compound	space group	case	functional	energy separation of unfilled surface states below the conduction-band bottom [eV]	direction-averaged surface stress (tensile positive) [N/m]
lanthanum zinc tin oxide La₂ZnSnO₆	R3̄, no. 148	(112̄0) surface, outermost layer 2 O, subsurface O	r2SCAN	0.96	1.8
(011̄2)-oriented B2 Hf1 O6 Sr1 surface	R3̄, no. 148	outermost layer O, subsurface B, O, O and SrHf	r2SCAN	0.46	0.5